1. barium rhodium germanide BaRh3Ge2 in P6/mmm, yttrium on the barium site, substituted fraction x = 1/6: PBEsol density of states within about 0.4 eV of the Fermi level 0.363 states/eV per atom
2. platinum boride Pt2B in P63/mmc, silver on the platinum site, substituted fraction x = 1/16: r2SCAN+SOC density of states within about 0.4 eV of the Fermi level 0.437 states/eV per atom